formula	symmetry	theory	resistivity times mean free path along worst axis [×10⁻¹⁶ Ω m²]
Zn₃Ga₇	C2/m	r²SCAN	9.08